First-principles data

Compound, Symmetry, Functional, Computed onset above band gap [eV], Onset of direct absorption at 10 per μm [eV], Direct absorption at 589 nm [per μm], Efficiency of an ideal solar cell 0.5 μm thick by direct absorption [%]
LiMnHfS4, "Imma, no. 74", r2SCAN shifted to the HSE06 gap, 0.15, 1.30, 11, 27.6
ScTaPd2Sn2, "Pmn21, no. 31", r2SCAN shifted to the HSE06 gap, 0.66, 1.55, 49, 12.0
UHTe2, "R3m, no. 160", r2SCAN+rVV10 shifted to the HSE06 gap, 0.01, 0.88, 39, 27.4
Cs2NpSnS4, "P2/m, no. 10", r2SCAN+rVV10 shifted to the HSE06 gap, 0.07, 3.16, 5.0, 30.8
BiMn2PaO8, I-4m2, r2SCAN+U shifted to the HSE06 gap, 0.15, 2.59, 0.28, 18.0
Sr2MgZrS5, "Cmc21, no. 36", r2SCAN shifted to the HSE06 gap, 0.35, 2.96, 0.00, 11.7
CsTlAg2F6, "R3, no. 146", r2SCAN shifted to the HSE06 gap, 0.61, 3.87, 0.00, 5.4
Ba2GaAsTe5, Pnma, r2SCAN+rVV10 shifted to the HSE06 gap, 0.19, 2.11, 9.9, 23.5
AuVSe2, "P63/mmc, no. 194", r2SCAN shifted to the HSE06 gap, 0.18, 1.65, 22, 26.9
Y3IrO7, P21/m, r2SCAN shifted to the HSE06 gap, 0.03, 1.83, 8.1, 26.6
Ba2MnScS5, "Cmc21, no. 36", r2SCAN+rVV10 shifted to the HSE06 gap, 0.11, 1.14, 12, 27.5
3R-CuGaO2, -, r2SCAN shifted to the HSE06 gap, 2.00, 4.50, 0.00, 0.0
SrYAgTe2Se, "Cmcm, no. 63", r2SCAN+rVV10 shifted to the HSE06 gap, 0.45, 2.84, 1.8, 16.3
HgAu2O4, I41/a, r2SCAN shifted to the HSE06 gap, 0.58, 3.80, 0.00, 7.2
K2Ca2USe6, "C2/m, no. 12", r2SCAN+rVV10 shifted to the HSE06 gap, 0.39, 2.60, 0.13, 14.3
Sr2ZnRuO5, Cmc21, r2SCAN shifted to the HSE06 gap, 0.59, 3.18, 0.00, 7.4